crystal; system; theory; remark; F 1s core ionization energy (relative to the vacuum level of the surface with no adsorbate, calibrated using one experimental peak) [eV]
bare (111) surface of cubic bixbyite In₂O₃; "F atom (bonded to 2 In of the surface; F-surface In 2.20 to 2.24 Å; one of 2 alike) of reacted NF3 (split into NO (with O from the slab, on O) and 3 × F (on In)), adsorbate coverage of 0.56 per nm²"; r2SCAN ΔSCF on r2SCAN+rVV10 geometries; "its lab check passed, but had no case like this; other products may be lower"; 688.94
bare monoclinic-phase ZrO₂ (-111) substrate; "F atom (in F4W; bonded to W; one of 2 alike) of the adsorbed product of the step WF5* → WF4* + F* (earlier: WF6 dissociates at its bond to F), adsorbate coverage of 0.75 per nm²"; r2SCAN ΔSCF on r2SCAN+rVV10 geometries; "its lab check passed, but had no case like this; the product may have lower forms"; 690.64
OH- and H-passivated Si(100)-2×1 (one of each per dimer, OH lining one side of the row and H the other); "F atom (in a molecule with no bond to the surface; bonded to H; accepting an H bond from O, donating an H bond to O) of intact adsorbed HF, adsorbate coverage of 0.85 per nm²"; HSE06 ΔSCF on r2SCAN+rVV10 geometries; the surface is metastable, as it has a lower form; 690.87
(001)-oriented anatase TiO₂ after surface hydroxylation (4.7 × 10¹⁴ terminal OH groups/cm²); F atom (bonded to Ti of the surface) of intact adsorbed ClF3, adsorbate coverage of 0.78 per nm²; PBEsol ΔSCF on r2SCAN+rVV10 geometries; "its lab check passed, but had no case like this; the real surface's full reconstruction is left out; partly dissociated, with a bond stretched by over 18%"; 689.80